DFT results

crystal  space group  functional  mean distance from Ta to its 7 nearest neighbours [Å]
Ta2PdS4Se2  C2/m  r²SCAN+D3(BJ)  2.535